Q: What does r2SCAN give for the 17 non-hydroxyl O atoms (those within 4 Å of the defect) at an O vacancy holding two H (charge +2; as one H on metal and a hydroxyl; the missing O was bonded to 2 In and 2 Zn; nearest metals In at 2.0 Å, In at 2.2 Å, Zn at 2.2 Å, Zn at 2.3 Å and Ga at 3.4 Å) in low-density amorphous InGaZnO$_{4}$ (5.24 g/cm³) (remark: not checked against measurements; a learned potential made the glass; without the cell's charged background, about 0.2 eV higher per unit of positive charge)?
A: The mean initial-state O 1s binding-energy shift (relative to the same atoms without the defect) is 0.25 eV.